Simulation summary

Crystal, Space group, Case, Functional, Remark, Result
cyclo[CH2CH2CH2CHCH] adsorbed on Ni/Si-terminated NiSi(010) (axes b < a < c), -, -, rev-vdW-DF2, this method missed its lab check, "adsorption energy, with more negative values meaning stronger binding -1.95 eV; formation energy (reference species: CH₄(g), H₂(g)) 2.86 eV"
polar orthorhombic (Pca21) ZrO2 with Sc on 6.25% of the cation sites and compensating vacancies on 1.56% of the O sites, -, "(001) film at +2% biaxial strain, one quasi-random Zr30Sc2O63 cell, single domain, axis 1 the long one and 3 along the polarization as counted from fluorite", r²SCAN, not checked against measurements, "piezoelectric modulus d33,f of a laterally clamped film along the surface normal -5.64 pm/V"
gaseous W(CO)4(N2), -, name: tetracarbonyl(dinitrogen)tungsten, ωB97M-V without VV10//ωB97X-D3(BJ), -, μ 3.95 D
2H-molybdenum diselenide, -, interstitial Cl atom, r2SCAN+rVV10, -, "Q_Bader(Cl), q = +1 -0.27 e; Q_Bader(Cl), q = -1 -0.55 e"
"Y-doped wurtzite AlN with Y on 8.33% of cation sites, filling adjacent (0001) planes one after another", -, "stress-free, Al44Y4N48 cell", r2SCAN+rVV10, -, effective CN of Al 4.0; average bond length of Al 1.902 Å; effective CN of Y 3.9; average bond length of Y 2.154 Å; effective CN of N 3.8; average bond length of N 1.909 Å
[SiF₃(OH)₃]2- in aqueous media, -, "octahedral, singlet", B3LYP-D4/C-PCM with no outer waters, -, highest ν_harm 3836 cm^-1
β-ZrF₄(100) carrying one extra ZrF₄ formula unit, -, "reaction Zr* + 4 F* + 2 Sn(acac)2(g) → ZrF2(acac)2(g) + 2 SnF(acac)(g) at the added Zr atom (originally bonded to 6 F), 1.54 nm² cell", RPBE//r2SCAN+rVV10, r2SCAN+rVV10 missed its lab check on which materials etch, net reaction energy per atom removed -1.03 eV
the gas-phase reaction Sr(C5Me5)2 + NH3 → Sr(C5Me5)(NH2) + C5Me5H, -, -, ωB97M(2)//PBE0-D3(BJ), not checked against measurements; the saddle lies below the separated products; the barrier from the reactants' complex may be much higher, single-step enthalpy of the transition state relative to separated reactants at 298 K 62.8 kJ mol⁻¹
amorphous In-Ga-Zn-O (In:Ga:Zn = 10:1:1), -, "O atom (neighbours Ga at 1.88 Å (which has 4 O), In at 2.09 Å (5 O), In at 2.18 Å (5 O), In at 2.58 Å (6 O); 2.48 Å from the defect) at an O vacancy (charge +2; the missing O was bonded to 3 In; nearest metals In at 2.3 Å, In at 2.3 Å, In at 2.5 Å, In at 3.1 Å and In at 3.2 Å), 1 eV broadening, energy scale calibrated to ZnO's measured peak", r2SCAN with a full core hole, such values missed their lab check; a learned potential made the glass, O K-edge absorption onset at a cross section of 0.25 Mb 531.77 eV; centre of gravity of the oxygen K-edge X-ray absorption spectrum over 528–548 eV 538.45 eV; oxygen K-edge absorption peak energy (1st of 3 peaks) 534.2 eV; O K-edge NEXAFS peak energy (2nd peak out of 3) 537.7 eV; oxygen K-edge NEXAFS peak position (3rd peak out of 3) 546.1 eV
layered hexagonal (held flat) GaN with In on 33.3% of the cation sites, -, "stress-free, one quasi-random Ga32In16N48 cell", HSE06 on r2SCAN+rVV10 geometries, not checked against measurements, ΔE vs. wurtzite (B4) 428.8 meV per formula unit
splitting of CH₃N(CH₂)CHO* into co-products CH₃NCHO* and CH₂* on the (111) face of copper, -, -, optB88-vdW//rev-vdW-DF2, not checked against measurements, Δ_rE for separately adsorbed species 0.42 eV
Ru(0001) fully covered with fcc-site H, -, "C atom (in CHF; bonded to H and F, and to 2 Ru of the surface) of reacted CF (turned into CHF (with H from the slab, on Ru)), coverage 0.99 per nm²", PBEsol ΔSCF on r2SCAN+rVV10 geometries, not checked against measurements; other products may be lower, "C 1s binding energy shift relative to C bonded to 4 H in gas-phase CH₄, with the work function of the adsorbate-free surface added -0.88 eV"
3C-silicon carbide, "F4̄3m, no. 216", "migration of the B interstitial, path: the lowest for long-range travel, charge +3", r²SCAN, not checked against measurements, "E_m(ΔV/V_0 = -1.5%, hydrostatic strain) 3.015 eV; E_m(ΔV/V_0 = +1.5%, hydrostatic strain) 2.830 eV; activation energy for migration in the most favorable orientation, (001) biaxial strain of -2% 3.009 eV; activation energy for migration in the most favorable orientation, (001) biaxial strain of +2% 2.675 eV; diffusion barrier for the most favourable orientation under uniaxial [110] loading, strain -1% 2.878 eV; diffusion barrier for the most favourable orientation under uniaxial [110] loading, strain +1% 2.757 eV"
pristine aluminum (111) substrate, -, "Si atom (bonded to 2 H and 2 Cl, and to Al of the surface) of intact adsorbed SiH2Cl2, coverage 0.91 per nm²", r2SCAN+rVV10, "partly dissociated, with a bond stretched by over 18%; at best metastable, as a reacted form is lower", bond distance R(Si–H) 1.49 Å; bond distance R(Si–Cl) 2.45 Å; distance from adsorbate Si to the bonded surface Al atom 2.52 Å; perpendicular height above the outermost heavy atom of the adsorbate-free substrate 2.5 Å
InGaZnO₄ in the amorphous phase, -, "O atom (bonded to 1 In, 1 Ga and 1 Zn; 3.38 Å from the defect) at an O vacancy (charge 0; the missing O was bonded to 1 In and 2 Ga; nearest metals Ga at 1.9 Å, In at 2.2 Å, Ga at 3.0 Å, In at 3.0 Å and Zn at 3.5 Å)", r²SCAN, not checked against measurements; a learned potential made the glass; includes a lasting rearrangement of the glass; with the core hole its sign may differ, O 1s BE shift (initial state only) vs. mean O BE of the defect-free film -0.20 eV; initial-state chemical shift of the O 1s XPS binding energy from the same atom's defect-free value 0.05 eV
single Ru atom adsorbed on Nb(100), -, -, transition-state theory on r2SCAN+rVV10, "this method missed its lab check on barriers; the prefactor is assumed, and may be tenfold off", rate per path of the adatom exchange mechanism with a surface-layer atom at 25 °C 1.2e-17 s⁻¹; rate per path of the adatom exchange mechanism with a surface-layer atom at 100 °C 9.9e-12 s⁻¹; rate per path of the adatom exchange mechanism with a surface-layer atom at 250 °C 5.7e-05 s⁻¹; rate per path of the adatom exchange mechanism with a surface-layer atom at 400 °C 0.32 s⁻¹
a-Al₂O₃ (7.2 OH/nm²), -, "Si3H8 adsorbed, 1.11 nm² cell", r2SCAN+rVV10, includes a surface proton's move; one patch of a glass that a learned potential made; the slab has a lower form, "adsorption-induced change in cell dipole moment, positive with the positive end outward -0.09 e Å; zero-point energy correction to the adsorption energy 0.06 eV; entropy of adsorption in the harmonic approximation at 250 °C and 1 bar -174 J/(mol K)"
Ir(111) with adsorbed IrO(CH₂CHCHCH₂), -, -, rev-vdW-DF2, this method missed its lab check, "formation energy relative to Ir(s), CH₄(g), H₂O(g) and H₂(g) 4.18 eV"
single Br-for-W substitution 3.1 Å under the terminating Si plane of tetragonal WSi₂(112), -, Br relaxes off the site, rev-vdW-DF2, "this method missed its lab check on pure metals; metastable, as a structure with a displaced host atom lies over 1 eV lower", E_f(Br_W) vs. HBr(g) − 0.5 H₂(g) and solid W 5.36 eV
cubic molybdenum, "Im3̄m, no. 229", "interstitial H paired with interstitial N, 108-site supercell, 3.22 Å apart, sharing 1 host neighbour, H beside 4 Mo, N beside 6 Mo", r²SCAN, "not checked against measurements; the interaction reaches far, so further shells and periodic images may matter", "E_bind (> 0 attractive, < 0 repulsive) 0.037 eV"
wurtzite beryllium oxide, -, "substitutional As on the O site, with the pure elements as reservoirs", HSE06, not checked against measurements, "E_f(q = -1, E_F = E_VBM) 17.09 eV"
Rh, Fm-3m, "free-standing 0.8 nm diameter [111] nanowire, 24 atoms per repeat", r²SCAN, "magnetic here, unlike the bulk, perhaps spuriously", maximum magnetic moment per atomic site 0.72 μB; minimum local magnetic moment (negative if antiparallel to the largest) 0.04 μB; summed site magnetic moments Σm_i per 24-atom cell 8.72 μB
gas-phase reaction Ti(NCO)(NMe2)3 → Ti(NMe2)3 + NCO, -, -, a collision-limit estimate on ωB97M(2)//PBE0-D3(BJ), not checked against measurements, "log10(k∞,max/s⁻¹) at 200 °C -35.9; log10(k∞,max/s⁻¹) at 300 °C -26.3; log10(k∞,max/s⁻¹) at 400 °C -19.6"
amorphous In-Ga-Zn-O (In:Ga:Zn = 1:3:6), -, "Zn atom (with a share of the trapped electrons; neighbours O at 1.97, 2.00 and 2.01 Å; nearest metal Zn at 2.60 Å; 3.12 Å from the defect) at an O vacancy holding one H (charge -1; as H on metal; the missing O was bonded to 1 Ga and 3 Zn; nearest metals Ga at 1.7 Å, Zn at 2.0 Å, Zn at 2.7 Å, Zn at 3.1 Å and Zn at 3.2 Å)", HSE06 ΔSCF on r2SCAN geometries, "not checked against measurements; a learned potential made the glass; it may ionize in a larger cell; metals trap two of the electrons, and in HSE06 such forms are almost never as stable as charge +1; without the cell's charged background, about 0.2 eV higher per unit of positive charge", "E_B(Zn 2p) − ⟨E_B(Zn 2p, defect-free film)⟩ -0.89 eV"
Si(001)-(2×1) surface covered with adsorbed hydrogen, -, "band of the bend of SiH bonded to B and two Si (mixed with the wag of BH2 bonded to two Si; the lower in wavenumber of 2 such; one mode per cell) at the reacting site after the step BH3(g) + H* → BH2* + H2(g) (at a surface Si atom), 2.4 nm² cell", PBEsol, not checked against measurements; the product may have lower forms, infrared band strength per cell for out-of-plane polarisation 0.4 km/mol
amorphous In-Ga-Zn-O (In:Ga:Zn = 1:4:1), -, "O atom (neighbours Ga at 1.83 Å (which has 4 O), Ga at 1.86 Å (3 O), Zn at 1.86 Å (4 O); 3.09 Å from the defect) at an O vacancy (charge +1; the missing O was bonded to 2 Ga and 1 Zn; nearest metals Zn at 1.8 Å, Ga at 1.8 Å, Ga at 2.3 Å, Zn at 3.5 Å and In at 3.6 Å)", LAK on r2SCAN geometries, a learned potential made the glass; this form is never the stable one in HSE06, s-like net spin within the atom's PAW radius 0.007 electrons; p-orbital spin population in the atom's PAW sphere 0.053 electrons
α-cristobalite SiO2(101) with 4.9 single silanols per nm², -, "O atom (in C4H12NOSi; bonded to H and Si; accepting an H bond from O, donating an H bond to O) of the adsorbed product of the step O-SiH2(NEt2)* + N2O → O-SiH(NEt2)(OH)* + N2 (earlier: SiH2(NEt2)2 binds at O-H and loses NEt2 as HNEt2), coverage 0.61 per nm²", r2SCAN ΔSCF on r2SCAN+rVV10 geometries, "its lab check passed, but had no case like this; the product may have lower forms", O 1s XPS peak position on a binding-energy scale zeroed at the adsorbate-free surface's vacuum level and calibrated with one measured line 538.22 eV; O 1s CLS relative to the substrate component 0.24 eV; O 1s BE shift from the substrate line (initial-state part only) -0.03 eV; core-hole screening contribution to the O 1s BE shift relative to the substrate signal 0.27 eV
Ti(NH₃)I/TiN(100) with mixed N/Ti termination, -, -, RPBE//rev-vdW-DF2, the same calculation in rev-vdW-DF2 missed its lab check, "formation energy relative to Ti(s), HI(g), NH₃(g) and H₂(g) -0.93 eV"
gaseous V(NH2)3, -, name: triamidovanadium, B2GP-PLYP-D3(BJ)//ωB97X-D3(BJ), not checked against measurements, adiabatic IP 6.70 eV; AEA 0.47 eV; VDE (anion) 0.95 eV
wurtzite zinc oxide, -, "substitutional Se on the O site, charge +1, spin 1/2, about C1 symmetry, nucleus: O with 4 Zn at 1.93 to 2.02 Å, 3.21 Å from the atom with the most spin", HSE06, -, oxygen-17 hyperfine interaction tensor eigenvalue closest to zero -1.05 MHz; ¹⁷O principal hyperfine coupling constant (middle by magnitude) -1.14 MHz; largest-magnitude principal value of the ¹⁷O hyperfine tensor -44.7 MHz; core-polarization contribution to the ¹⁷O isotropic hyperfine coupling constant 12.6 MHz
non-crystalline In-Ga oxide of metal composition In:Ga = 1:5, -, "Ga atom (bonded to 5 O; 3.67 Å from the defect) at interstitial H (charge -1; as a hydroxyl; nearest metals Ga at 2.5 Å, Ga at 2.5 Å, Ga at 2.7 Å, Ga at 3.0 Å and Ga at 3.1 Å)", r²SCAN, "such values missed their lab check; a learned potential made the glass; metals trap two of the electrons, and in HSE06 such forms are almost never as stable as charge +1; includes a lasting rearrangement of the glass", C_Q(⁷¹Ga) 26.2 MHz; EFG asymmetry parameter η 0.28
hexagonal CaHg₂, "P6/mmm, no. 191", r2SCAN structure, LAK + Boltzmann transport with a constant mean free path, not checked against measurements, transverse orbital magnetoresistance Δρ/ρ at Bλ = 100 T nm (averaged over three axes) 1.7 %; transverse orbital magnetoresistance Δρ/ρ at Bλ = 1000 T nm (averaged over three axes) 33 %; three-axis-averaged longitudinal orbital magnetoresistance at Bλ = 100 T·nm 0.65 %; three-axis-averaged longitudinal orbital magnetoresistance at Bλ = 1000 T·nm 12 %